First-principles data

amorphous form of InGaZnO4, O atom (of a hydroxyl; neighbours Zn at 2.06 Å (which has 4 O), Zn at 2.07 Å (4 O), In at 2.24 Å (6 O); H at 0.969 Å; 0.97 Å from the defect) at interstitial H (charge -1; as a hydroxyl; nearest metals Zn at 2.6 Å, Zn at 2.7 Å, In at 2.7 Å, In at 2.9 Å and Zn at 3.4 Å) by r2SCAN (remark: not checked against measurements; a learned potential made the glass; it may ionize in a larger cell; metals trap two of the electrons, and in HSE06 such forms are almost never as stable as charge +1; without the cell's charged background, about 0.2 eV higher per unit of positive charge; with the core hole its sign may differ) => initial-state contribution to the O 1s binding energy shift from the average over O atoms in the defect-free film 1.24 eV, defect-induced initial-state shift in the O 1s binding energy of the same atom 0.79 eV